Simulation summary

According to rVV10, TaPtSe4 (P2/m) has a formation energy of -0.43 eV/atom.
At the WC level, L12 Pd3Pt (Pm-3m) (on the lattice of Pd3Fe) shows a density of states within about 0.2 eV of the Fermi level of 1.873 states/eV per atom and a mean Fermi velocity of 2.823 10⁵ m/s.
According to HSE06 hybrid DFT, GeScSb3S7 (P3m1) (-3% uniaxial strain along [0001]) has a calculated band gap of 0.88 eV.
At the DFT-LDA level, NbW2TiSi4 (Pmm2, No. 25) (+2% uniaxial strain along [010], other dimensions held) shows a density of states within about 0.2 eV of the Fermi level of 0.481 states/eV per atom.